At the TASK level, Zr3Ru (Pm-3n) shows a D(E) averaged from about 0.2 eV below to about 0.2 eV above E_F of 1.207 states/eV per atom. According to r2SCAN, Hf2Pb (I4/mcm) (remark: doubtful) has a D(E) averaged from about 0.2 eV below to about 0.2 eV above E_F of 0.328 states/eV per atom. According to rMS-RPBEl, Ba2NiCuAs2 (P-6m2) (at the lattice parameters of Sr2NiCuAs2) has a D(E) averaged from about 0.2 eV below to about 0.2 eV above E_F of 0.569 states/eV per atom. According to PBEsol, HfAgF6 (Fm-3m) has a D(E) averaged from about 0.2 eV below to about 0.2 eV above E_F of 0.682 states/eV per atom. According to TM, TiAu2 (I4/mmm) (+3.6% [100]/[001] shear strain) has a D(E) averaged from about 0.2 eV below to about 0.2 eV above E_F of 0.503 states/eV per atom, a mean magnitude of the group velocity on the Fermi surface of 2.667 10⁵ m/s, a spin polarisation in the vicinity of the Fermi level of 40.96 %, a largest local spin magnetic moment μ_spin of 0.313 Bohr magnetons, an energy relative to the unstrained structure of 5.836 meV/atom and a shear stress of 3.157 GPa. According to revTPSS, BaAuSn3 (I4mm) (-1% isotropic strain within the (001) plane) has a D(E) averaged from about 0.2 eV below to about 0.2 eV above E_F of 0.256 states/eV per atom. At the HSE03 level, Y4SnSbS2 (P2/m) shows a D(E) averaged from about 0.2 eV below to about 0.2 eV above E_F of 0.304 states/eV per atom. At the r2SCAN level, Fe3Ir (P4/mmm) (+1.2% biaxial strain in the (001) plane) shows a D(E) averaged from about 0.2 eV below to about 0.2 eV above E_F of 0.373 states/eV per atom, a mean magnitude of the group velocity on the Fermi surface of 4.647 10⁵ m/s, a spin polarisation in the vicinity of the Fermi level of -28.16 % and a largest local spin magnetic moment μ_spin of 3.150 Bohr magnetons. At the r2SCAN level, HfTiSiGe (P21/m) (+1.6% isotropic strain within the (001) plane) shows a D(E) averaged from about 0.2 eV below to about 0.2 eV above E_F of 0.368 states/eV per atom, an energy relative to the unstrained structure of 6.539 meV/atom and an average in-plane normal stress (+ tensile, − compressive) of 3.932 GPa. At the r²SCAN+SOC level, NbNi2 (Fd-3m) shows a D(E) averaged from about 0.2 eV below to about 0.2 eV above E_F of 1.659 states/eV per atom. According to PBEsol, CuSn2Te3 (Immm) has a D(E) averaged from about 0.2 eV below to about 0.2 eV above E_F of 0.389 states/eV per atom. According to TASK, CoPt4Ni3 (I4/mmm) has a D(E) averaged from about 0.2 eV below to about 0.2 eV above E_F of 1.065 states/eV per atom, a spin polarisation in the vicinity of the Fermi level of -70.59 % and a largest local spin magnetic moment μ_spin of 2.297 Bohr magnetons. At the HSE06 level, Ti6RuTeSe (P-6) (at the lattice parameters of Zr6RuTeSe) shows a D(E) averaged from about 0.2 eV below to about 0.2 eV above E_F of 0.778 states/eV per atom. At the PBEsol level, SrPtCuGa2 (P4/nmm) (ε_biax = +1.5% in the (001) plane, all other strains zero) (remark: doubtful) shows a D(E) averaged from about 0.2 eV below to about 0.2 eV above E_F of 0.501 states/eV per atom. According to r2SCAN, Ba2TiBiSe6 (R-3) (on the lattice of Sr2TiBiSe6) (remark: doubtful: the average over energy may be far from the value at the Fermi level itself, and can even change the other way) has a D(E) averaged from about 0.2 eV below to about 0.2 eV above E_F of 0.587 states/eV per atom. At the LDA level, VTaSi (I4/mmm) (at the lattice parameters of ZrTaSi) shows a D(E) averaged from about 0.2 eV below to about 0.2 eV above E_F of 1.115 states/eV per atom. At the BEEF-vdW level, Mn4CuGaC2 (P-6m2) shows a D(E) averaged from about 0.2 eV below to about 0.2 eV above E_F of 0.573 states/eV per atom, a spin polarisation in the vicinity of the Fermi level of -20.57 % and a largest local spin magnetic moment μ_spin of 2.515 Bohr magnetons. According to PBEsol, D022 VPd3 (I4/mmm) has a D(E) averaged from about 0.2 eV below to about 0.2 eV above E_F of 0.835 states/eV per atom, a mean magnitude of the group velocity on the Fermi surface of 2.907 10⁵ m/s, a spin polarisation in the vicinity of the Fermi level of 21.11 % and a largest local spin magnetic moment μ_spin of 0.348 Bohr magnetons. At the r2SCAN level, HfMn2As2 (I4/mmm) (+0.5% isotropic strain within the (110) plane) shows a D(E) averaged from about 0.2 eV below to about 0.2 eV above E_F of 0.759 states/eV per atom, an energy relative to the unstrained structure of 0.621 meV/atom and an average in-plane normal stress (+ tensile, − compressive) of 1.152 GPa. At the MS2 level, LuPt2Ni (P4/mmm) shows a D(E) averaged from about 0.2 eV below to about 0.2 eV above E_F of 0.510 states/eV per atom, a mean magnitude of the group velocity on the Fermi surface of 3.662 10⁵ m/s, a spin polarisation in the vicinity of the Fermi level of -69.19 % and a largest local spin magnetic moment μ_spin of 0.585 Bohr magnetons. According to LDA, SrAuIn2Ge (I4mm) has a D(E) averaged from about 0.2 eV below to about 0.2 eV above E_F of 0.273 states/eV per atom. According to optPBE-vdW, Mn2W7 (P-3m1) has a D(E) averaged from about 0.2 eV below to about 0.2 eV above E_F of 1.004 states/eV per atom, a spin polarisation in the vicinity of the Fermi level of 53.36 % and a largest local spin magnetic moment μ_spin of 1.492 Bohr magnetons. According to PBEsol, Mg2B3 (C2/m) has a D(E) averaged from about 0.2 eV below to about 0.2 eV above E_F of 0.430 states/eV per atom. According to r2SCAN, PtMo2Se2Te4 (P-6m2) (+2% isotropic strain within the (0001) plane) has a D(E) averaged from about 0.2 eV below to about 0.2 eV above E_F of 0.348 states/eV per atom.